Calculated properties

1. orthorhombic GaAl₂Sb₃ (gallium aluminum antimonide) in Imm2, -2% uniaxial strain along [010]: AM05 hole mass (harmonic mean over directions) 0.118 m_e
2. monoclinic ordered GaP₀.₅As₀.₅ in Cm: rSCAN hole mass (harmonic mean over directions) 0.203 m_e
3. Cd3S2Se in Cm: PW91 hole mass (harmonic mean over directions) 0.272 m_e
4. half-Heusler TiPtGe, +1.6% biaxial strain in the (001) plane: DFT (PBE) hole mass (harmonic mean over directions) 0.637 m_e, energy relative to the unstrained cell 5.050 meV/atom, mean in-plane stress, positive in tension 2.801 GPa
5. β-GaInO₃: DFT (PBEsol) (remark: doubtful) hole mass (harmonic mean over directions) 2.190 m_e
6. 24R-SiC in R3m, -1.5% biaxial strain in the (0001) plane: DFT (PBEsol) hole mass (harmonic mean over directions) 0.721 m_e, energy relative to the unstrained cell 9.025 meV/atom, mean in-plane stress, positive in tension -9.497 GPa [experiment: SiC (6H, P63mc): hole mass 1 m_e (p-type, Hall measurements)]
7. Cd4SSe3 in Cm, +3% uniaxial strain along [010]: RPBE hole mass (harmonic mean over directions) 0.259 m_e, energy relative to the unstrained cell 3.318 meV/atom, uniaxial stress, positive in tension 1.190 GPa
8. tetragonal Al₄NPAs₂ in I4̄: DFT (PBE) (remark: doubtful) hole mass (harmonic mean over directions) 1.086 m_e
9. orthorhombic Sb₂WO₆ in Aea2, +2% biaxial strain in the (010) plane: DFT (PBEsol) hole mass (harmonic mean over directions) 2.073 m_e, energy relative to the unstrained cell 2.766 meV/atom, mean in-plane stress, positive in tension 1.491 GPa
10. tetragonal ordered Ba₀.₅Ca₀.₅SnO₃ in P4/mmm: r2SCAN meta-GGA (remark: doubtful) hole mass (harmonic mean over directions) 1.944 m_e
11. monoclinic TiSi₂O₆ in C2: DFT (PBE) (remark: doubtful) hole mass (harmonic mean over directions) 2.661 m_e
12. PbSc2TiO6 in R32, at 6 GPa: DFT-LDA hole mass (harmonic mean over directions) 4.132 m_e
13. YAlN2 in R-3m: DFT (PBE) hole mass (harmonic mean over directions) 0.442 m_e, shear modulus (Hill average) 86.80 GPa, Young's modulus (Hill average) 225.3 GPa, elastic constant C11 328.1 GPa, elastic constant C12 133.7 GPa
14. monoclinic PbHf₂SiO₈ in P2: DFT (PBE) (remark: doubtful) hole mass (harmonic mean over directions) 1.909 m_e
15. Ag2CO3 in C2/m, at 7.5 GPa: r2SCAN meta-GGA (remark: doubtful) hole mass (harmonic mean over directions) 1.547 m_e
16. rhombohedral ordered In₀.₂Al₀.₈P₀.₄As₀.₆ in R3m, +2% uniaxial strain along [0001]: PBE+D3(BJ) hole mass (harmonic mean over directions) 0.293 m_e